| Crystal | Symmetry | System | Theory | Remark | Result | lab value |
|---|---|---|---|---|---|---|
| RuPdCaSi2 | I-4m2, No. 119 | - | r2SCAN | - | lattice constant a 4.091 Å; cell parameter along the c axis 10.09 Å; density ρ 5.972 g cm⁻³; mean NN distance 2.553 Å | - |
| BaBO3 | P1, No. 1 | at 1.5 GPa | r2SCAN | doubtful: two programs disagree under PBEsol | lattice constant a 3.758 Å; lattice parameter b 5.438 Å; density ρ 4.376 g cm⁻³; longest B bond length in the first coordination shell 1.432 Å; volumetric change -5.357 % | - |
| chalcopyrite zinc tin phosphide | - | - | r2SCAN | - | lattice constant a 5.648 Å; cell parameter along the c axis 11.32 Å; density ρ 4.526 g cm⁻³; mean NN distance 2.414 Å; minimum first-shell distance around P 2.379 Å; longest P bond length in the first coordination shell 2.519 Å | a = 5.651 Å, density = 4.527 g/cm³ (chalcopyrite, X-ray) |
| ordered Ta0.5Nb0.5As2 | Cm, No. 8 | -3% uniaxial strain along [001] | r2SCAN | - | lattice constant a 9.358 Å; lattice parameter b 3.442 Å; cell parameter along the c axis 7.584 Å; density ρ 8.902 g cm⁻³; mean NN distance 2.590 Å; minimum first-shell distance around Ta 2.626 Å | - |